Zn4SnS5 [I4/mmm, no. 139] by DFT (r2SCAN) => atomic volume 17.9 Å^3/atom
MgCd2Sb2 [P-3m1, no. 164] by WC => atomic volume 26.3 Å^3/atom
Zr8Pt2AgAu [I4/mmm, no. 139] by EAM (force field) => atomic volume 21.4 Å^3/atom
VAl2F4 [I4/mmm, no. 139], keeping the VTl2F4 lattice by DFT (r2SCAN) (remark: without LO-TO splitting) => highest phonon wavenumber at q = 0 (without LO–TO splitting) 758 cm⁻¹
CaPd2Ga3 [P6/mmm, no. 191] by PET-OMAD-S (machine-learned potential) (remark: without LO-TO splitting) => highest phonon wavenumber at q = 0 (without LO–TO splitting) 251 cm⁻¹
Ga7NP6 [I-4m2, no. 119] by hybrid DFT (HSE06) => calculated Eg (direct) 1.634 eV
BaLa2Zn3 [P4/mmm, no. 123] by hybrid DFT (HSE06) => atomic volume 29.3 Å^3/atom
Fe2Zn2OTe3 [C222] by PBEsol+DMFT => maximum long-time d-shell magnetic moment in the paramagnetic phase 2.423 μ_B, largest instantaneous d-shell magnetic moment 2.643 μ_B
Ru3Ge2 [P-3m1] by DFT (PBEsol) => formation energy per atom 0.04 eV per atom
Ti4TaNbMo6 [Cm, no. 8] by DFT (r2SCAN) => mass density 8.906 g/cm3, mean nearest-neighbour distance 2.713 Å, length of lattice vector a 8.756 Å, cell parameter along the b axis 6.407 Å, c 7.257 Å, β (conventional cell) 107.5 degrees
AgIn2BiI6 [R3, no. 146] by PET-MAD-S 1.6 (machine-learned potential) (remark: without LO-TO splitting) => highest phonon wavenumber at q = 0 (without LO–TO splitting) 116 cm⁻¹
KCoO2 [P4/nmm, no. 129], biaxial ε∥ = -1%, (001) plane by DFT (LDA) (remark: not the ground state; doubtful: the gap is so narrow that the bands may be crossed or inverted) => calculated energy band gap 0.08 eV